Calculated properties

At the ωB97X-D3(BJ) level, gaseous SnMe3(GeH3)⁻ (doublet, anion of: (germyl)trimethyltin) (remark: the ion is at best metastable) shows a Hirshfeld charge on the Sn atom of 0.21 e, a least positive Hirshfeld charge on one methyl ligand of -0.28 e, a most positive Hirshfeld charge on one methyl ligand of -0.24 e, a Hirshfeld charge on the germyl ligand of -0.45 e, a Hirshfeld spin population on the Sn atom of 0.40 and a lowest Hirshfeld spin population on one methyl ligand of 0.01.